First-principles data

Formula	Space group	Functional	Result
HfFe2P2	P-3m1	r²SCAN	absorption cross section per unit volume of a small sphere in water from 400 to 700 nm 16 μm²/μm³; absorption cross section per unit volume of a small sphere in water from 700 to 1350 nm 5.5 μm²/μm³
Ra2Po3	P-1	r²SCAN+rVV10	volume per atom 47.2 Å³ per atom
Cs(O2)4	C2/m	r²SCAN	net magnetization 0.00 μ_B/atom
SiO2	P6_322	r²SCAN	E(VB) − E(VB−1) 0.00 eV
Hf2FeAl3	R-3m	r²SCAN	ε_2 at 0.5 eV excluding the intraband (Drude) term 45; ε_2 at 0.75 eV excluding the intraband (Drude) term 41; ε_2 at 1 eV excluding the intraband (Drude) term 28; ε_2 at 1.25 eV excluding the intraband (Drude) term 26; ε_2 at 1.5 eV excluding the intraband (Drude) term 25; ε_2 at 2 eV excluding the intraband (Drude) term 17
Ca4NdO(BO3)3	Cm	r²SCAN	m_e* (DOS) 1.2 m0; electron effective density of states (Nc) at 300 K 3.4e+19 per cm³; splitting between the lowest and second-lowest conduction bands 0.32 eV; hole eff. mass 2.9 m0; effective hole mass for density of states calculations 3.0 m0; valence band effective density of states N_v at 300 K 1.3e+20 per cm³
SrMg5Zn2	Immm	r²SCAN	Fermi-level DOS projected onto Sr 4d orbitals (per eV per Sr atom) 0.88; Fermi-level DOS projected onto Zn 3d orbitals (per eV per Zn atom) 0.004
Co13Ga3	Amm2	r²SCAN	shear modulus G 79.1 GPa; elastic modulus 208 GPa; Poisson's ratio ν 0.31; density 8.92 g/cc; inverse volume compressibility 185 GPa; A_U 2.8
Mn2CoInC	P4/mmm	r²SCAN	In 5p orbital occupancy per atom 2.7; occupied In 5p band center relative to the Fermi level -3.56 eV; C 2p orbital occupancy per atom 3.6; occupied C 2p band center relative to the Fermi level -4.97 eV
C11H14OS	P-1	HSE	calculated smallest direct band-gap energy E_g,dir 4.24 eV; calculated E_g (with SOC) 4.14 eV
Y6Ru5Pt	Immm	r²SCAN	DOS(E_F) 0.50 per eV per atom
CsFeCl3·2H2O	Pcca	r²SCAN+U	m_e* (DOS) 21 m0; electron effective density of states (Nc) at 300 K 2.4e+21 per cm³; CB1–CB2 separation within the CBM spin channel 0.00 eV; hole eff. mass 11 m0; effective hole mass for density of states calculations 10 m0; valence band effective density of states N_v at 300 K 8.3e+20 per cm³
YbC2	I4/mmm	r²SCAN	d ln M/d ln V -1.97; inverse volume compressibility 76.6 GPa
La2CuAg	Pmc21	r²SCAN	ΔE_f -0.20 eV atom⁻¹
NbVFe4	F-43m	r²SCAN	closest Fe–Fe contact distance 2.40 Å; shortest Nb–Fe distance 2.81 Å; shortest V–Fe distance 2.81 Å
Ba2Bi2O5	P4/mmm	r²SCAN	intraband plasma frequency 1.39 eV; r.m.s. Fermi speed 5.16 ×10⁵ m/s; ρλ 133 ×10⁻¹⁶ Ω m²; minimum plasma frequency 1.24 eV; ħω_p (max) 1.46 eV; ρλ along the most favorable axis 119 ×10⁻¹⁶ Ω m²
Ba3Pt4As4	Immm	r²SCAN	real part of the dielectric function at 633 nm -2.0; absorptive part ε_2 of the complex permittivity for 633 nm light 11
Ba2PuO5(OH)	P1	r²SCAN	m_e* (DOS) 14 m0; electron effective density of states (Nc) at 300 K 1.3e+21 per cm³; CB1–CB2 separation within the CBM spin channel 0.01 eV; exchange splitting between the conduction band minima of the two spin channels 0.10 eV; hole eff. mass 5.6 m0; effective hole mass for density of states calculations 4.9 m0
Rb4TlF5	I4	r²SCAN	principal component of the electric field gradient at the rubidium site 1.51 ×10²¹ V/m²; electric field gradient asymmetry η at the rubidium nucleus 0.76; magnitude of C_Q(Rb) 4.88 MHz; highest nuclear quadrupole resonance frequency of rubidium 2.66 MHz; principal component of the electric field gradient at the thallium site -11.9 ×10²¹ V/m²; electric field gradient asymmetry η at the thallium nucleus 0.00
Na2MnN2	Ibam	r²SCAN	calculated smallest direct band-gap energy E_g,dir 1.30 eV
Mg2In2Se5	P-3m1	r²SCAN+rVV10	principal component of the electric field gradient at the magnesium site 0.23 ×10²¹ V/m²; electric field gradient asymmetry η at the magnesium nucleus 0.00; magnitude of C_Q(Mg) 1.09 MHz; highest nuclear quadrupole resonance frequency of magnesium 0.327 MHz; principal component of the electric field gradient at the indium site -10.3 ×10²¹ V/m²; electric field gradient asymmetry η at the indium nucleus 0.00
Y2Cr3O12	Fddd	r²SCAN	hole effective mass along b 4.5 m0; hole eff. mass (a direction) 9.7 m0; hole effective mass along [001] 17 m0
RbCrP2Se5S2	C2	r²SCAN+rVV10	bulk-to-shear modulus ratio 2.06; speed of sound (longitudinal) 3.11 km s⁻¹; transverse sound velocity 1.69 km s⁻¹; Debye-averaged speed of sound 1.89 km s⁻¹; T_D 188 K; minimum lattice contribution to the thermal conductivity 0.41 W m-1 K-1
Mg2AgIn	P4/mmm	r²SCAN	R at λ = 450 nm 79 %; R at λ = 550 nm 85 %; R at λ = 633 nm 81 %; R at λ = 650 nm 82 %